DFT results

LaPd5P2 (space group Immm, No. 71) was studied in DFT-r2SCAN, where its crystallographic density D_x equals 8.99 g/cm3, its E_compound − E_competing phases equals 38 meV atom⁻¹, its energy of cohesion equals 4.73 eV atom⁻¹ and its Fermi-level density of states equals 0.48 per eV per atom. Within DFT-r2SCAN, Rh2Pd3 (space group R-3m, No. 166) is found to have a crystallographic density D_x of 12.09 g/cm3, an E_compound − E_competing phases of 33 meV atom⁻¹, an energy of cohesion of 4.60 eV atom⁻¹ and a Fermi-level density of states of 1.64 per eV per atom. Within r²SCAN+rVV10, AgIn5Te8 (space group P-42m, No. 111) is found to have a crystallographic density D_x of 5.76 g/cm3, an E_compound − E_competing phases of -4 meV atom⁻¹ and an energy of cohesion of 2.98 eV atom⁻¹. Within DFT-r2SCAN, VCrB4 (space group P6/mmm) is found to have a crystallographic density D_x of 5.15 g/cm3, an E_compound − E_competing phases of 0 meV atom⁻¹, an energy of cohesion of 6.05 eV atom⁻¹ and a Fermi-level density of states of 0.32 per eV per atom. Within DFT-r2SCAN, BiCu7O12 (space group Im-3) is found to have a crystallographic density D_x of 7.30 g/cm3, an E_compound − E_competing phases of 29 meV atom⁻¹ and an energy of cohesion of 3.87 eV atom⁻¹. Within DFT (LDA), RuPt7 (space group Fm-3m, No. 225) is found to have a crystallographic density D_x of 20.92 g/cm3, an E_compound − E_competing phases of 45 meV atom⁻¹ and a Fermi-level density of states of 1.70 per eV per atom. Within DFT-r2SCAN, MgHgTe2 (space group R3m, No. 160) is found to have a crystallographic density D_x of 5.76 g/cm3, an E_compound − E_competing phases of 11 meV atom⁻¹ and an energy of cohesion of 2.30 eV atom⁻¹. Ba4Nb25O40 (space group P2/m, No. 10) was studied in DFT-r2SCAN, where its crystallographic density D_x equals 6.48 g/cm3, its E_compound − E_competing phases equals 24 meV atom⁻¹, its energy of cohesion equals 6.78 eV atom⁻¹ and its Fermi-level density of states equals 0.17 per eV per atom. Within DFT-r2SCAN, Sm2Fe4Co13 (space group C2/m, No. 12) is found to have a crystallographic density D_x of 8.65 g/cm3, an E_compound − E_competing phases of 42 meV atom⁻¹ and a Fermi-level density of states of 0.68 per eV per atom. Hf2NbMn3 (space group Amm2, No. 38) was studied in DFT-r2SCAN, where its crystallographic density D_x equals 10.09 g/cm3, its E_compound − E_competing phases equals 45 meV atom⁻¹, its energy of cohesion equals 4.92 eV atom⁻¹ and its Fermi-level density of states equals 0.87 per eV per atom. Within DFT-r2SCAN, MgZnGa (space group Pnma, No. 62) is found to have a crystallographic density D_x of 5.06 g/cm3, an energy of cohesion of 2.14 eV atom⁻¹ and a Fermi-level density of states of 0.245 per eV per atom. TiTaRe2 (space group Fm-3m, No. 225) was studied in r²SCAN+rVV10, where its crystallographic density D_x equals 16.13 g/cm3, its energy of cohesion equals 7.82 eV atom⁻¹ and its Fermi-level density of states equals 0.486 per eV per atom. ZrNiGe2 (space group P4/nmm, No. 129) was studied in DFT-PBEsol, where its crystallographic density D_x equals 7.77 g/cm3, its E_compound − E_competing phases equals 32 meV atom⁻¹ and its Fermi-level density of states equals 0.61 per eV per atom. Within DFT-r2SCAN, Si54O (space group R-3m, No. 166) (spin polarization neglected) is found to have a crystallographic density D_x of 2.31 g/cm3 and an energy of cohesion of 4.68 eV atom⁻¹. YScS2 (space group R-3m, No. 166) was studied in r²SCAN+rVV10, where its crystallographic density D_x equals 4.28 g/cm3, its E_compound − E_competing phases equals 20 meV atom⁻¹, its energy of cohesion equals 5.89 eV atom⁻¹ and its Fermi-level density of states equals 0.48 per eV per atom. Bi7RhGe8Te20 (space group P3m1) was studied in r²SCAN+D4, where its crystallographic density D_x equals 7.03 g/cm3 and its E_compound − E_competing phases equals 79 meV atom⁻¹. Ca2RhIrO6 (space group C2/m, No. 12) was studied in DFT-r2SCAN, where its crystallographic density D_x equals 6.98 g/cm3 and its energy of cohesion equals 5.30 eV atom⁻¹. Within DFT (LDA), Y2CuSi (space group Amm2, No. 38) is found to have a crystallographic density D_x of 5.39 g/cm3, an E_compound − E_competing phases of 25 meV atom⁻¹ and a Fermi-level density of states of 0.89 per eV per atom. Sr3Au8Sn3 (space group Pnnm, No. 58) was studied in DFT-r2SCAN, where its crystallographic density D_x equals 11.16 g/cm3, its E_compound − E_competing phases equals -5 meV atom⁻¹, its energy of cohesion equals 3.64 eV atom⁻¹ and its Fermi-level density of states equals 0.30 per eV per atom. Within DFT-r2SCAN, Ba3Ag4Au4 (space group Immm) is found to have a crystallographic density D_x of 9.11 g/cm3, an E_compound − E_competing phases of 36 meV atom⁻¹, an energy of cohesion of 3.34 eV atom⁻¹ and a Fermi-level density of states of 0.31 per eV per atom. Within DFT-r2SCAN, Zr3Ir2In3 (space group P-62m, No. 189) is found to have a crystallographic density D_x of 10.33 g/cm3, an E_compound − E_competing phases of -50 meV atom⁻¹, an energy of cohesion of 5.54 eV atom⁻¹ and a Fermi-level density of states of 0.31 per eV per atom. Within DFT-r2SCAN, Zr6Ni2N (space group C2/m, No. 12) is found to have a crystallographic density D_x of 6.96 g/cm3, an E_compound − E_competing phases of 11 meV atom⁻¹, an energy of cohesion of 6.03 eV atom⁻¹ and a Fermi-level density of states of 0.72 per eV per atom. MnGe(BO3)2 (space group R-3, No. 148) was studied in r²SCAN+U, where its crystallographic density D_x equals 4.42 g/cm3 and its E_compound − E_competing phases equals -1 meV atom⁻¹. Ti(SeO3)2 (space group P2_1/c, No. 14) was studied in DFT-r2SCAN, where its crystallographic density D_x equals 3.94 g/cm3, its E_compound − E_competing phases equals -55 meV atom⁻¹ and its energy of cohesion equals 4.61 eV atom⁻¹. BaRu3O9 (space group P2_1/m, No. 11) was studied in DFT-r2SCAN, where its crystallographic density D_x equals 5.82 g/cm3, its E_compound − E_competing phases equals 89 meV atom⁻¹, its energy of cohesion equals 4.92 eV atom⁻¹ and its Fermi-level density of states equals 0.36 per eV per atom. L12 Ni3Ge (space group Pm-3m, No. 221) was studied in DFT-r2SCAN, where its crystallographic density D_x equals 9.37 g/cm3, its E_compound − E_competing phases equals -37 meV atom⁻¹, its energy of cohesion equals 4.70 eV atom⁻¹ and its Fermi-level density of states equals 0.53 per eV per atom. InWO4 (space group Cmmm) was studied in r²SCAN+rVV10, where its crystallographic density D_x equals 8.37 g/cm3, its E_compound − E_competing phases equals 43 meV atom⁻¹ and its energy of cohesion equals 5.82 eV atom⁻¹. CuNiS2 (space group R3m, No. 160) was studied in r²SCAN+rVV10, where its crystallographic density D_x equals 5.09 g/cm3, its E_compound − E_competing phases equals 41 meV atom⁻¹, its energy of cohesion equals 4.16 eV atom⁻¹ and its Fermi-level density of states equals 0.51 per eV per atom. Within DFT-r2SCAN, Mg5GaSn (space group C2/m, No. 12) is found to have a crystallographic density D_x of 3.41 g/cm3, an E_compound − E_competing phases of 29 meV atom⁻¹, an energy of cohesion of 2.25 eV atom⁻¹ and a Fermi-level density of states of 0.22 per eV per atom. BaSm2PtO5 (space group P4/mbm, No. 127) was studied in DFT-r2SCAN, where its crystallographic density D_x equals 8.96 g/cm3 and its E_compound − E_competing phases equals -33 meV atom⁻¹. FeB-type TiSi (space group Pnma) was studied in DFT (LDA), where its crystallographic density D_x equals 4.46 g/cm3, its E_compound − E_competing phases equals -38 meV atom⁻¹ and its Fermi-level density of states equals 0.26 per eV per atom. As measured, TiSi (Pnma) has a density of 4.21 g/cm³ (X-ray). Within DFT-r2SCAN, Ba2Si5N8 (space group Pmn21) is found to have a crystallographic density D_x of 4.63 g/cm3, an E_compound − E_competing phases of -18 meV atom⁻¹ and an energy of cohesion of 5.75 eV atom⁻¹.